{"compound": "orthorhombic BaLa2GeN4", "space_group": "Cmcm", "method": "r2SCAN meta-GGA", "gap slope with pressure [meV/GPa]": -15.9, "calculated gap slope with log volume [eV]": 1.71, "calculated least direct gap slope with log volume [eV]": 0.65, "hydrostatic bulk modulus [GPa]": 108}
{"compound": "C12H10CuN2O6", "space_group": "Cc", "method": "r2SCAN+rVV10", "gap slope with pressure [meV/GPa]": 13.6, "calculated gap slope with log volume [eV]": -0.27, "calculated least direct gap slope with log volume [eV]": -0.32, "hydrostatic bulk modulus [GPa]": 20.1}